Calculated properties

Formula, Space group, Case, Functional, Result
InAl5Sb6, "P31m, trigonal", -, DFT (PBE), a 7.686 Å; c-axis lattice parameter 7.307 Å; density 4.355 g/cm³; mean distance to the closest neighbouring atom 2.708 Å; smallest first-neighbour distance of aluminum 2.680 Å; maximum first-shell bond length around aluminum 2.713 Å
L10 NiCu, P4/mmm, -, DFT (PBEsol), a 2.465 Å; c-axis lattice parameter 3.546 Å; density 9.425 g/cm³; mean distance to the closest neighbouring atom 2.465 Å; shortest Ni–X distance (X any atom) 2.465 Å
HfPtSe2Te2, -, two-dimensional (2D) nanosheet, DFT-LDA, a 3.778 Å; cell length b 6.260 Å; mean distance to the closest neighbouring atom 2.582 Å; geometric thickness (center to center of the outermost atoms) 3.444 Å; smallest first-neighbour distance of tellurium 2.638 Å; maximum first-shell bond length around tellurium 2.919 Å
HfSnS4, P-3m1, -, PBE+D3(BJ), a 3.636 Å; c-axis lattice parameter 11.59 Å; density 5.321 g/cm³; mean distance to the closest neighbouring atom 2.561 Å
In3AlO6, R3, -, DFT (PBE), a 5.392 Å; c-axis lattice parameter 14.26 Å; density 6.485 g/cm³; mean distance to the closest neighbouring atom 2.017 Å; smallest first-neighbour distance of indium 2.131 Å; maximum first-shell bond length around indium 2.309 Å
Cd2ZnSe3, "I-4m2, tetragonal", (001) plane strained biaxially by -2%, DFT (PBE), a 4.174 Å; c-axis lattice parameter 18.73 Å; density 5.364 g/cm³; mean distance to the closest neighbouring atom 2.580 Å; smallest first-neighbour distance of cadmium 2.660 Å; maximum first-shell bond length around cadmium 2.665 Å
K4PtNiH4, "P4/mmm, tetragonal", uniaxial [110] strain of -2%, DFT (PBEsol), a 3.991 Å; c-axis lattice parameter 12.02 Å; density 3.594 g/cm³; mean distance to the closest neighbouring atom 2.072 Å; smallest first-neighbour distance of nickel 1.565 Å; maximum first-shell bond length around nickel 1.565 Å
PbHgSe2, "R-3m, rhombohedral", pressurized to 1 GPa, r2SCAN meta-GGA, a 4.218 Å; c-axis lattice parameter 20.28 Å; density 9.023 g/cm³; mean distance to the closest neighbouring atom 2.929 Å